Calculations on an In atom (neighbours O at 2.08, 2.10, 2.17, 2.18, 2.26 and 2.27 Å; nearest metal Zn at 3.01 Å; 2.6 Å from the defect) at interstitial H (charge +1; as a hydroxyl; nearest metals In at 2.6 Å, In at 2.6 Å, Zn at 2.7 Å, In at 2.8 Å and In at 3.3 Å) in amorphous multicomponent oxide with In, Ga and Zn cations in a mole ratio of 10:1:1 with LAK ΔSCF on r2SCAN geometries (remark: not checked against measurements; a learned potential made the glass; without the cell's charged background, about 0.2 eV higher per unit of positive charge) yield a core-level In 3d binding-energy shift (relative to its element's mean in the defect-free film) of -0.25 eV.